## Zr5N2 (space group No. 15), (201)-oriented surface
r²SCAN results
workfunction: 2.93 eV

## SnCo (space group No. 194), (21-30)-oriented surface
r²SCAN results
workfunction: 4.61 eV